First-principles data

formula; symmetry; system; theory; remark; fault energy [mJ/m²]
aluminum arsenide (AlAs); #216; antiphase domain boundary on (110), laterally shifted from the ideal geometry, under 2% biaxial tension in the fault plane; HSE06 on r2SCAN geometries; not checked against measurements; 866